tetragonal LuCu₂Si₂ (I4/mmm, #139), (100) surface, 7.7 Å film by DFT-PBEsol (remark: doubtful) -> electronic density of states near the Fermi level (within about 0.2 eV) 0.489 states/eV per atom
monoclinic PrRuSi₂ (P2₁/m, #11) by HISS -> electronic density of states near the Fermi level (within about 0.2 eV) 0.279 states/eV per atom, spin polarization near the Fermi level -4.05 %, highest spin moment of any atom 1.992 Bohr magnetons
orthorhombic Zr₆NO₂ (Pnnm, #58), (001) surface, 9.7 Å film by DFT-PBEsol -> electronic density of states near the Fermi level (within about 0.2 eV) 0.726 states/eV per atom
tetragonal Ca₄FeO₅ (I4/m, #87) by MS-B86bl (remark: doubtful: the run may have ended in a false, metastable or unconverged electronic or spin state) -> electronic density of states near the Fermi level (within about 0.2 eV) 0.374 states/eV per atom, spin polarization near the Fermi level -100 %
cubic MgRuNiAl (F4̄3m, #216), (110) surface, 16.8 Å film by DFT-PBEsol (remark: doubtful) -> electronic density of states near the Fermi level (within about 0.2 eV) 0.620 states/eV per atom
TaRh₃, (111) slab, about 11 Å thick, with Zn for the outermost Rh by DFT-r2SCAN -> electronic density of states near the Fermi level (within about 0.2 eV) 0.591 states/eV per atom
Y2NiIn (P4/mmm) by DFT-r2SCAN -> electronic density of states near the Fermi level (within about 0.2 eV) 0.544 states/eV per atom
MnCuGa (P-6m2) by PBEsol+SOC -> electronic density of states near the Fermi level (within about 0.2 eV) 0.490 states/eV per atom, highest spin moment of any atom 2.898 Bohr magnetons, highest atom-resolved orbital moment m_L in absolute value 0.012 Bohr magnetons
monoclinic Sr₅Si₄ (C2/m, #12), (010) surface, 7.2 Å film by DFT (LDA) -> electronic density of states near the Fermi level (within about 0.2 eV) 0.648 states/eV per atom
tetragonal BaMn₂PAs (I4mm, #107) by DFT-HSE06 -> electronic density of states near the Fermi level (within about 0.2 eV) 0.425 states/eV per atom, spin polarization near the Fermi level 11.50 %, highest spin moment of any atom 3.453 Bohr magnetons
Ag2Al (P21/m), (010) surface, 6.0 Å film by DFT-r2SCAN -> electronic density of states near the Fermi level (within about 0.2 eV) 0.286 states/eV per atom
trigonal PtCu₄Ga (P3̄m1, #164), (101̄0) surface, 3.6 Å film by AM05 -> electronic density of states near the Fermi level (within about 0.2 eV) 0.459 states/eV per atom